Calculated properties

## ScZr8Co9Ni3Sn9 [P31m], double counting: fixed, bands: r2scan, kelvin: 600
r2SCAN+DMFT at 600 K with a fixed double counting, paramagnetic results
PM-state E_gap (DMFT): 0.0 eV

## Ti7V6N13 [#148], double counting: following, bands: pbesol, kelvin: 600
PBEsol+DMFT at 600 K, paramagnetic results
PM-state E_gap (DMFT): 0.0 eV

## Co6Ag3C [#69], double counting: fixed, bands: r2scan, kelvin: 600
r2SCAN+DMFT at 600 K with a fixed double counting, paramagnetic results
PM-state E_gap (DMFT): 0.0 eV
maximum persistent local moment μ_loc (one Cartesian component, paramagnetic DMFT): 1.11 μ_B
maximum instantaneous local moment along a single axis (DMFT): 1.67 μ_B

## MgCo2Sn [Fm-3m], double counting: fixed, bands: pbesol, kelvin: 600
PBEsol+DMFT at 600 K with a fixed double counting, paramagnetic results
PM-state E_gap (DMFT): 0.0 eV
mass renormalisation factor within DMFT: 1.73
DMFT electronic specific heat coefficient per formula unit: 10.9 mJ/(mol K²)
maximum persistent local moment μ_loc (one Cartesian component, paramagnetic DMFT): 0.31 μ_B
maximum instantaneous local moment along a single axis (DMFT): 1.37 μ_B

## CrRu7Si8 [#146], double counting: fixed, bands: pbesol, kelvin: 600
PBEsol+DMFT at 600 K with a fixed double counting, paramagnetic results
PM-state E_gap (DMFT): 0.0 eV
long-time μ_loc (DMFT): 2.53 μ_B
DMFT local moment μ_loc (instantaneous): 2.97 μ_B

## TaFe4Si [Cmc21], double counting: fixed, kelvin: 600
r2SCAN+DMFT at 600 K with a fixed double counting, paramagnetic results
PM-state E_gap (DMFT): 0.0 eV
maximum instantaneous local moment along a single axis (DMFT): 2.24 μ_B

## Nb2VN3 [#194], j: 0.3, double counting: following, bands: r2scan, kelvin: 600
r2SCAN+DMFT at 600 K with J = 0.3 eV, paramagnetic results
PM-state E_gap (DMFT): 0.0 eV
maximum persistent local moment μ_loc (one Cartesian component, paramagnetic DMFT): 0.57 μ_B
maximum instantaneous local moment along a single axis (DMFT): 1.69 μ_B

## Mg2FePdGe2 [P4/nmm], double counting: fixed, kelvin: 600
PBEsol+DMFT at 600 K with a fixed double counting, paramagnetic results
PM-state E_gap (DMFT): 0.0 eV
mass renormalisation factor within DMFT: 3.00
DMFT electronic specific heat coefficient per formula unit: 37.3 mJ/(mol K²)
maximum persistent local moment μ_loc (one Cartesian component, paramagnetic DMFT): 1.64 μ_B
maximum instantaneous local moment along a single axis (DMFT): 2.26 μ_B

## Mn2VGa [#225], double counting: fixed, kelvin: 600
PBEsol+DMFT at 600 K with a fixed double counting, paramagnetic results
PM-state E_gap (DMFT): 0.0 eV
mass renormalisation factor within DMFT: 3.30
DMFT electronic specific heat coefficient per formula unit: 45.0 mJ/(mol K²)
maximum persistent local moment μ_loc (one Cartesian component, paramagnetic DMFT): 1.70 μ_B
maximum instantaneous local moment along a single axis (DMFT): 2.61 μ_B

## MnTiN [#123], double counting: fixed, bands: r2scan, kelvin: 600
r2SCAN+DMFT at 600 K with a fixed double counting, paramagnetic results
PM-state E_gap (DMFT): 0.0 eV
maximum persistent local moment μ_loc (one Cartesian component, paramagnetic DMFT): 0.88 μ_B
maximum instantaneous local moment along a single axis (DMFT): 2.10 μ_B

## MnRuCuAl2 [#107], double counting: fixed, kelvin: 600
r2SCAN+DMFT at 600 K with a fixed double counting, paramagnetic results
PM-state E_gap (DMFT): 0.0 eV
maximum instantaneous local moment along a single axis (DMFT): 3.44 μ_B

## Sc3Co3SnGe2 [#189], double counting: fixed, kelvin: 600
PBEsol+DMFT at 600 K with a fixed double counting, paramagnetic results
PM-state E_gap (DMFT): 0.0 eV
mass renormalisation factor within DMFT: 2.10
DMFT electronic specific heat coefficient per formula unit: 50.0 mJ/(mol K²)
maximum persistent local moment μ_loc (one Cartesian component, paramagnetic DMFT): 0.70 μ_B
maximum instantaneous local moment along a single axis (DMFT): 1.53 μ_B

## Zr4V3CrAs4 [#6], double counting: fixed, bands: pbesol, kelvin: 600
PBEsol+DMFT at 600 K with a fixed double counting, paramagnetic results
PM-state E_gap (DMFT): 0.0 eV
mass renormalisation factor within DMFT: 2.10
DMFT electronic specific heat coefficient per formula unit: 53.3 mJ/(mol K²)
long-time μ_loc (DMFT): 1.69 μ_B
DMFT local moment μ_loc (instantaneous): 2.61 μ_B

## Sc6V6C2NH [#46], double counting: fixed, bands: pbesol, kelvin: 600
PBEsol+DMFT at 600 K with a fixed double counting, paramagnetic results
PM-state E_gap (DMFT): 0.0 eV
maximum persistent local moment μ_loc (one Cartesian component, paramagnetic DMFT): 1.90 μ_B
maximum instantaneous local moment along a single axis (DMFT): 2.58 μ_B

## Ti2GeSi [#26], double counting: fixed, bands: r2scan, kelvin: 600
r2SCAN+DMFT at 600 K with a fixed double counting, paramagnetic results
PM-state E_gap (DMFT): 0.0 eV
mass renormalisation factor within DMFT: 1.16
DMFT electronic specific heat coefficient per formula unit: 2.0 mJ/(mol K²)
maximum persistent local moment μ_loc (one Cartesian component, paramagnetic DMFT): 0.06 μ_B
maximum instantaneous local moment along a single axis (DMFT): 1.62 μ_B

## Fe6NiRh4Ga [#47], double counting: fixed, bands: r2scan, kelvin: 600
r2SCAN+DMFT at 600 K with a fixed double counting, paramagnetic results
PM-state E_gap (DMFT): 0.0 eV
maximum persistent local moment μ_loc (one Cartesian component, paramagnetic DMFT): 2.78 μ_B
maximum instantaneous local moment along a single axis (DMFT): 2.95 μ_B

## Ti12Fe12N5 [F-43m], double counting: fixed, bands: r2scan, kelvin: 600
r2SCAN+DMFT at 600 K with a fixed double counting, paramagnetic results
PM-state E_gap (DMFT): 0.0 eV
maximum persistent local moment μ_loc (one Cartesian component, paramagnetic DMFT): 0.81 μ_B
maximum instantaneous local moment along a single axis (DMFT): 1.95 μ_B

## Ru2CrSi [#225], double counting: fixed, bands: pbesol, kelvin: 600
PBEsol+DMFT at 600 K with a fixed double counting, paramagnetic results
PM-state E_gap (DMFT): 0.2 eV
long-time μ_loc (DMFT): 2.38 μ_B
DMFT local moment μ_loc (instantaneous): 2.82 μ_B

## Fe7Al8 [#20]
PBEsol+DMFT at 600 K with a fixed double counting, paramagnetic results
PM-state E_gap (DMFT): 0.0 eV
maximum instantaneous local moment along a single axis (DMFT): 2.29 μ_B
maximum persistent local moment μ_loc (one Cartesian component, paramagnetic DMFT): 1.76 μ_B

## Mn2C [Pnnm]
PBEsol+DMFT at 600 K with a fixed double counting, paramagnetic results
PM-state E_gap (DMFT): 0.0 eV
maximum instantaneous local moment along a single axis (DMFT): 2.68 μ_B
long-time μ_loc (DMFT): 1.99 μ_B

## CrB [#62], double counting: fixed, bands: pbesol, kelvin: 600
PBEsol+DMFT at 600 K with a fixed double counting, paramagnetic results
PM-state E_gap (DMFT): 0.0 eV
mass renormalisation factor within DMFT: 1.40
DMFT electronic specific heat coefficient per formula unit: 5.7 mJ/(mol K²)
maximum persistent local moment μ_loc (one Cartesian component, paramagnetic DMFT): 0.40 μ_B
maximum instantaneous local moment along a single axis (DMFT): 1.94 μ_B
measured: CrB (orthorhombic, Bf type, Cmcm): band gap 0 eV (metallic, no gap)

## TcO3 [Pm-3m], double counting: following, bands: r2scan, kelvin: 600
r2SCAN+DMFT at 600 K, paramagnetic results
PM-state E_gap (DMFT): 0.0 eV
mass renormalisation factor within DMFT: 1.11

## Sr2Ru3O9 [#197], double counting: following, bands: pbesol, kelvin: 600
PBEsol+DMFT at 600 K, paramagnetic results
PM-state E_gap (DMFT): 0.0 eV
mass renormalisation factor within DMFT: 1.88
DMFT electronic specific heat coefficient per formula unit: 34.7 mJ/(mol K²)
maximum persistent local moment μ_loc (one Cartesian component, paramagnetic DMFT): 0.67 μ_B
maximum instantaneous local moment along a single axis (DMFT): 1.76 μ_B

## Nb2Fe [#47], double counting: fixed, bands: pbesol, kelvin: 600
PBEsol+DMFT at 600 K with a fixed double counting, paramagnetic results
PM-state E_gap (DMFT): 0.0 eV
mass renormalisation factor within DMFT: 1.79
DMFT electronic specific heat coefficient per formula unit: 16.0 mJ/(mol K²)
maximum persistent local moment μ_loc (one Cartesian component, paramagnetic DMFT): 0.90 μ_B
maximum instantaneous local moment along a single axis (DMFT): 1.96 μ_B

## VRuAs [#189], double counting: fixed, bands: pbesol, kelvin: 600
PBEsol+DMFT at 600 K with a fixed double counting, paramagnetic results
PM-state E_gap (DMFT): 0.0 eV
mass renormalisation factor within DMFT: 2.31
DMFT electronic specific heat coefficient per formula unit: 36.8 mJ/(mol K²)
maximum persistent local moment μ_loc (one Cartesian component, paramagnetic DMFT): 1.22 μ_B
maximum instantaneous local moment along a single axis (DMFT): 2.20 μ_B

## Nb5CrC5 [#8], double counting: fixed, bands: pbesol, kelvin: 600
PBEsol+DMFT at 600 K with a fixed double counting, paramagnetic results
PM-state E_gap (DMFT): 0.0 eV
mass renormalisation factor within DMFT: 1.66
DMFT electronic specific heat coefficient per formula unit: 19.8 mJ/(mol K²)
maximum persistent local moment μ_loc (one Cartesian component, paramagnetic DMFT): 1.16 μ_B
maximum instantaneous local moment along a single axis (DMFT): 2.28 μ_B

## CoNi4 [R-3m]
r2SCAN+DMFT at 600 K with a fixed double counting, paramagnetic results
PM-state E_gap (DMFT): 0.0 eV
maximum instantaneous local moment along a single axis (DMFT): 1.58 μ_B
maximum persistent local moment μ_loc (one Cartesian component, paramagnetic DMFT): 0.73 μ_B

## Mn2InC [P63/mmc], double counting: fixed, bands: r2scan, kelvin: 600
r2SCAN+DMFT at 600 K with a fixed double counting, paramagnetic results
PM-state E_gap (DMFT): 0.0 eV
long-time μ_loc (DMFT): 1.55 μ_B
DMFT local moment μ_loc (instantaneous): 2.45 μ_B

## LiCo2Ge [#225], double counting: fixed, bands: pbesol, kelvin: 600
PBEsol+DMFT at 600 K with a fixed double counting, paramagnetic results
PM-state E_gap (DMFT): 0.0 eV
mass renormalisation factor within DMFT: 1.47
DMFT electronic specific heat coefficient per formula unit: 5.7 mJ/(mol K²)
maximum persistent local moment μ_loc (one Cartesian component, paramagnetic DMFT): 0.15 μ_B
maximum instantaneous local moment along a single axis (DMFT): 1.37 μ_B

## B2 CoAl [Pm-3m], double counting: fixed, bands: r2scan, kelvin: 600
r2SCAN+DMFT at 600 K with a fixed double counting, paramagnetic results
PM-state E_gap (DMFT): 0.0 eV
mass renormalisation factor within DMFT: 1.40
DMFT electronic specific heat coefficient per formula unit: 1.8 mJ/(mol K²)
maximum persistent local moment μ_loc (one Cartesian component, paramagnetic DMFT): 0.10 μ_B
maximum instantaneous local moment along a single axis (DMFT): 1.28 μ_B
measured: CoAl (Pm-3m): band gap 0 eV (metallic, no gap)

## W3CrPt8 [Fmmm], double counting: fixed, bands: pbesol, kelvin: 600
PBEsol+DMFT at 600 K with a fixed double counting, paramagnetic results
PM-state E_gap (DMFT): 0.0 eV
maximum persistent local moment μ_loc (one Cartesian component, paramagnetic DMFT): 2.61 μ_B
maximum instantaneous local moment along a single axis (DMFT): 3.15 μ_B

## CaCoN [#131], double counting: following, bands: r2scan, kelvin: 600
r2SCAN+DMFT at 600 K, paramagnetic results
PM-state E_gap (DMFT): 0.0 eV
maximum persistent local moment μ_loc (one Cartesian component, paramagnetic DMFT): 1.30 μ_B
maximum instantaneous local moment along a single axis (DMFT): 1.76 μ_B